According to DFT-PBEsol, a neutral Yb vacancy (V_Yb) in YbCo2 (Fd-3m, cubic) (24-atom cell) has an average outward displacement of the defect's nearest neighbors of -0.037 angstrom and a largest atomic shift in the host crystal of 0.357 angstrom.
According to DFT-PBEsol, HfRuNiSi2 (I-4m2, tetragonal) has a cell volume per atom of 14.1 Å3/atom.
At the DFT-PBEsol level, a neutral Sb-on-P antisite defect (Sb_P) in Sc4C2SbP (P-6m2, hexagonal) (32-atom cell) shows a density of states within about 0.4 eV of the Fermi energy of 0.284 states/eV per atom.
According to rVV10, Sb replacing Te (Sb_Te) in Cu2CdSiS2Te2 (C2, monoclinic) (1 in 8) (remark: doubtful: it includes the strain energy of another functional's geometry) has a ΔE_sub of 0.89 eV.
According to PET-OMat-S+D3(BJ) (machine-learned potential), Pb replacing In (Pb_In) (6-fold site) in MgIn2O4 (magnesium indate) (Imma, orthorhombic) (1 in 8) has a ΔE_sub of 2.47 eV.
According to SevenNet-l3i5 (machine-learned potential), the neutral C interstitial (C_i) in CaMgCu (P4/nmm, tetragonal) (48-atom cell, from the pure elements) has an E_f of 1.17 eV.
According to DFT-PBEsol, the (110) surface of MgNi2Al (Fm-3m) (10.3 Å film) has a γ_surf of 1.54 J/m^2.
At the r2SCAN+SOC level, the (10-10) surface of Zr3Ti3Ge2Si (P-62m) (18.2 Å film) shows a density of states within about 0.2 eV of the Fermi energy of 0.729 states/eV per atom.